According to r²SCAN, sodium bismuth oxide (Na3BiO4) [P2/c, No. 13] has an energy required to liberate one O2 molecule of 2.55 eV per molecule and a first-step weight loss due to O2 release of 4.7 %.
At the r²SCAN+U level, NiTeO3 [Pnma, No. 62] (remark: the crystal is unstable) shows an energy required to liberate one O2 molecule of 3.44 eV per molecule.
According to r²SCAN+U, Ac2FeAlO6 [P4/mbm] (remark: the crystal is unstable) has an energy required to liberate one O2 molecule of 6.58 eV per molecule.
At the HSE06 level, barium rhenium oxide (Ba3Re2O9) [C2, No. 5] (remark: the crystal is unstable) shows an energy required to liberate one O2 molecule of 4.12 eV per molecule.
At the r²SCAN level, AcPdO3 [Pnma] (remark: the crystal is unstable) shows an energy required to liberate one O2 molecule of 0.42 eV per molecule.
According to r²SCAN+U, Co3(AsO4)2 [Cmce, No. 64] has an energy required to liberate one O2 molecule of 3.83 eV per molecule and a first-step weight loss due to O2 release of 4.7 %.
According to r²SCAN+rVV10, Sn2(PO4)Cl [P-1, No. 2] has an energy required to liberate one O2 molecule of 6.56 eV per molecule and a first-step weight loss due to O2 release of 17.4 %.
At the r²SCAN level, SnPO3Cl3 [P-1] (remark: the crystal is unstable) shows an energy required to liberate one O2 molecule of 5.67 eV per molecule.
At the r²SCAN+rVV10 level, CaBiSiO4Cl [P2/c, No. 13] (remark: the crystal is unstable) shows an energy required to liberate one O2 molecule of 4.68 eV per molecule.